Calculated properties

crystal; case; method; result
reactant complex of the gas-phase ligand exchange TiCpCl3 + AlH3 → TiHCl3 + AlH2Cp; singlet; ωB97X-D3(BJ); "length of the Ti–C bond that is cleaved in the reaction 2.28 Å; Mayer bond order (MBO) of the Ti–C bond cleaved during the reaction 2.30; length of the Al–H bond that is cleaved in the reaction 1.68 Å; Mayer bond order (MBO) of the Al–H bond cleaved during the reaction 0.45; Ti–H distance (bond formed in the reaction) 1.81 Å; Ti–H Mayer BO (bond made in the reaction) 0.49"
the gas-phase protolysis Ti(CH3)Cl3 + HCOOH → Ti(HCOO)Cl3 + CH4; -; ωB97X-D3(BJ); "length of the reacting Ti–C bond in the first reactant 2.01 Å; Mayer bond order of the reacting Ti-C bond in the first reactant 1.20; q(Ti) (Hirshfeld, reactant 1) 0.45 e; r(H-O) for the reacting bond of reactant 2 0.97 Å; MBO of the reacting H–O bond in reactant 2 0.95"